{"compound": "bare (110) face of molybdenum", "system": "reaction HexSH → C6H13* + S* + H* (in which further bonds part too; HexSH = hexanethiol), 1.12 nm² cell", "method": "r²SCAN+rVV10", "remark": "crowded by its periodic images", "Bader charge of the reacting C atom at the transition state [e]": -0.20, "Bader charge of the reacting S atom at the transition state [e]": -0.53}
{"compound": "product complex of the gas-phase protolysis Ir(C2H4)2Cp + HI → Ir(C2H4)2I + CpH", "system": "singlet", "method": "PW6B95-D3(BJ)//ωB97X-D3(BJ)", "remark": "not checked against measurements", "enthalpy at 298 K relative to the separated reactants [kJ/mol]": -42.5}
{"compound": "monoclinic (P21/c) HfO2 where Gd occupies 3.12% of the cation sites and F occupies 1.56% of the anion sites", "system": "stress-free, one quasi-random Hf31GdO63F cell", "method": "HSE06 on r²SCAN+rVV10 geometries", "remark": "not checked against measurements; 4f levels left out", "calculated band gap (counting any defect levels) [eV]": 5.73}
{"compound": "aqueous GeCl3-OGeH3 + HF2⁻ reaction (Ge–O cleavage, GeO2 cluster model)", "system": "3 further explicit waters, etchant at 1 mol/L, associative path", "method": "LC-ωPBE-D3(BJ)/SMD//B3LYP-D4", "remark": "this method missed its lab check; no saddle was found, so a constrained structure stands in for it", "Gibbs energy of the first transition state relative to the separated reactants (Ge-F forms, 25 °C) [kJ/mol]": 40.5}
{"compound": "gas-phase dissociative electron attachment e⁻ + MoCpMe(CO)3 → MoCp(CO)3⁻ + CH3", "method": "r²SCAN-D4//ωB97X-D3(BJ)", "remark": "not checked against measurements", "thermochemical threshold energy at 0 K [eV]": -0.88}
{"compound": "a 2-atom Bi cluster on bare monoclinic HfO2(-111)", "system": "lowest form found, unreacted with the surface", "method": "rev-vdW-DF2", "remark": "the same calculation in r2SCAN+rVV10 missed its lab check; a cluster changed between flat and heaped in this method", "binding energy per atom against isolated adatoms (positive if bound) [eV]": 0.97, "energy to detach one atom as an isolated adatom [eV]": 1.94, "binding energy per atom against free atoms (positive if bound) [eV]": 2.04}
{"compound": "Si", "system": "complex of a substitutional germanium impurity and a native silicon interstitial, charge -1, spin 1/2, about Cs symmetry, nucleus: Si with 4 Si at 2.35 to 2.47 Å and 1 Ge at 2.53 Å, 2.53 Å from the atom with the most spin, mean of 2 alike", "method": "DD-PBE0 on HSE06 geometries", "remark": "probably depends on the cell's size; sensitive to the k-mesh; the isotropic part lacks core polarization", "isotropic ²⁹Si hyperfine coupling a [MHz]": 14.7, "axial ²⁹Si hyperfine coupling b (A∥ = a + 2b) [MHz]": 0.50}
{"compound": "bcc Ba", "system": "r2SCAN structure", "method": "PBEsol + Boltzmann transport with a constant mean free path", "remark": "the same calculation in r2SCAN missed its lab check; the structure isn't fully relaxed", "ordinary weak-field Hall coefficient at 295 K (negative if electron-like) [×10⁻¹⁰ m³/C]": 9.12}
{"compound": "Si–Ge bond cleavage in Si(GeH3)(OH)2-GeH3 (a cluster model of SiGe) by H3PO4 in aqueous solution", "system": "3 further explicit waters, etchant at 1 mol/L, associative path", "method": "r²SCAN-D4/SMD//B3LYP-D4", "remark": "this method missed its lab check; in ωB97M-V/SMD it lies below a neighboring minimum, so is no barrier from that side", "Gibbs energy of the third transition state relative to the separated reactants (H transfer, 25 °C) [kJ/mol]": 40.5}
{"compound": "hexagonal CdSe", "system": "tungsten on the cadmium site, with the pure elements as reservoirs", "method": "rev-vdW-DF2 with HSE06 band edges", "remark": "not checked against measurements", "formation energy with Fermi level in mid gap [eV]": 2.98, "most stable charge with Fermi level in mid gap [e]": 2}
{"compound": "AbbA BccB stacking configuration of a parallel InSe bilayer", "system": "sites lettered from the bottom, anions in capitals, in an applied vertical field D/ε0, positive upward, atoms held fixed, steps are vacuum above minus below, without the applied field's own drop", "method": "DFT (LDA)", "remark": "not checked against measurements", "electrostatic potential step at -2 V/nm [mV]": -2920.1, "electrostatic potential step at -1 V/nm [mV]": -1466.9, "electrostatic potential step at -0.4 V/nm [mV]": -595.3, "electrostatic potential step at 0 V/nm [mV]": -14.1, "electrostatic potential step at 0.4 V/nm [mV]": 567.0, "electrostatic potential step at 1 V/nm [mV]": 1438.6}
{"compound": "MgO", "space_group": "Fm-3m", "system": "interstitial Ti", "method": "r²SCAN with HSE06 band edges", "remark": "a lower state may be missing; the guest may have taken a host atom's site; a further charge may be stable", "highest stable charge [e]": 4}
{"compound": "gaseous Rh(O2CH)", "system": "name: (formato)rhodium", "method": "ωB97M-V without VV10//ωB97X-D3(BJ)", "dipole moment [D]": 3.13}
{"compound": "a-Si3N4 slab terminated by NH2 (4.3 nm⁻²) and NH (4.3 nm⁻²)", "system": "reaction [CHO2]* + MoO2Cl2 → Cl* + [CHO2]MoO2Cl at a full inhibitor layer of HCOOH (bound by HCOOH + NH2* → CHO2* + NH3; 4.3 per nm²), 1.16 nm² cell, gas at 10 Pa", "method": "transition-state theory on r²SCAN+rVV10", "remark": "not checked against measurements; from a constrained structure, not a true saddle; its edge-sharing tetrahedra may be unusually reactive; one patch of a glass that a learned potential made; the slab has a lower form; with estimated vibrations", "Arrhenius activation energy of the reaction from the adsorbed state (400 °C) [eV]": 0.53, "log10 of the prefactor of the reaction from the adsorbed state in s⁻¹ (400 °C)": 13.2, "log10 of the rate constant of the reaction from the adsorbed state in s⁻¹ (400 °C)": 9.3, "log10 of the reaction probability per collision (400 °C)": -2.9}
{"compound": "P adatom on Rh(211)", "method": "RPBE//rev-vdW-DF2", "remark": "the same calculation in rev-vdW-DF2 missed its lab check", "formation energy (against PH3(g) and H2(g)) [eV]": -2.42}
{"compound": "Si–H bond-breaking reaction of SiH(GeH3)F–H, a cluster model for SiGe, with OH⁻(aq)", "system": "3 further explicit waters, etchant at 1 mol/L, associative path", "method": "PBE0-D3(BJ)/SMD//B3LYP-D4", "remark": "this method missed its lab check; the change with temperature is unreliable; rough, as its top isn't a saddle", "log10 of the Eyring rate per bond in s⁻¹ (80 °C, 1 mol/L of etchant)": 6.0}
{"compound": "bond scission of adsorbed CHCN that gives CH* and CN* on the Si-terminated (111) surface of CoSi2", "method": "rev-vdW-DF2", "remark": "not checked against measurements", "reaction energy (each species adsorbed separately) [eV]": 0.85}
{"compound": "N(CH3)2_ads → CH3NCH2_ads + H_ads on aluminum-terminated theta-phase CuAl2(001)", "method": "harmonic transition-state theory on RPBE//rev-vdW-DF2", "remark": "the barrier may be too low, as DFT didn't follow the whole path", "log10 of the forward rate constant in s⁻¹ (200 °C)": 5.0, "log10 of the forward rate constant in s⁻¹ (300 °C)": 6.4, "log10 of the forward rate constant in s⁻¹ (400 °C)": 7.4, "log10 of the backward rate constant in s⁻¹ (300 °C, per site at unit coverages)": 4.5}
{"compound": "adsorbate-free Ru (0001) facet", "system": "surface Ru atom (bonded to H and 9 Ru, and to 2 B of the adsorbate; level with the adsorbate-free surface's top heavy atom) beside reacted B2H6 (split into B2H5 (on Ru) and H (on Ru)), coverage 0.99 per nm²", "method": "r²SCAN+rVV10", "remark": "other products may be lower", "bond length Ru-H [Å]": 1.86, "shortest bond length Ru-Ru [Å]": 2.61, "longest bond length Ru-Ru [Å]": 2.80, "shortest bond length Ru-B (to the adsorbate) [Å]": 2.15, "longest bond length Ru-B (to the adsorbate) [Å]": 2.18}
{"compound": "hydroxylated α-Al2O3(0001) (15.3 bridging OH/nm²)", "system": "Ga atom (bonded to Cl, and to O of the surface) of intact adsorbed GaCl, coverage 0.73 per nm²", "method": "r²SCAN ΔSCF on r²SCAN+rVV10 geometries", "remark": "its lab check passed, but had no case like this; partly dissociated, with a bond stretched by over 18%; its calibration, in a metal, may not carry over", "core-level Ga 2p3/2 binding energy (from the vacuum level of the adsorbate-free surface, calibrated to one measured line) [eV]": 1121.66}
{"compound": "RuCp2 adsorbed on a free monolayer of MoS2", "system": "coverage 0.72 per nm², intact", "method": "r²SCAN+rVV10", "remark": "not checked against measurements", "adsorption energy (negative if bound) [eV]": -0.47}
{"compound": "bare a-InGaZnO4", "system": "Al atom (in CH3Al; bonded to C, and to 2 O of the surface) of the adsorbed product of the step AlMe2* → AlMe* + Me* (earlier: AlMe3 monomer dissociates at its bond to Me), coverage 0.86 per nm²", "method": "PBEsol ΔSCF on r²SCAN+rVV10 geometries", "remark": "its lab check passed, but had no case like this; one small patch, and a learned potential made the glass; its calibration, in a metal, may not carry over; the product may have lower forms", "core-level Al 2p3/2 binding energy (from the vacuum level of the adsorbate-free surface, calibrated to one measured line) [eV]": 79.40}
{"compound": "the gas-phase reaction MoCl5(OtBu) → MoCl5 + OtBu", "method": "PBE0-D3(BJ)", "Mo-O distance to the leaving ligand in the reactant [Å]": 1.775, "total Wiberg-Mayer bond order to the leaving ligand": 1.23, "relaxed force constant of the bond that breaks [N/m]": 504, "Bader charge on the leaving ligand in the reactant [e]": -0.21, "electronic dissociation energy to unrelaxed fragments [kJ/mol]": 325}
{"compound": "cubic In2O3", "system": "complex of magnesium on the indium site and an indium vacancy, charge 0, spin 1, on the In site with 6 O at a mean 2.18 Å and the In site with 6 O at a mean 2.19 Å, about C1 symmetry, nucleus: O with 3 In at 2.06 to 2.15 Å, 3.61 Å from the atom with the most spin", "method": "DFT-HSE06", "net p spin on the atom (in its PAW sphere) [electrons]": 0.023}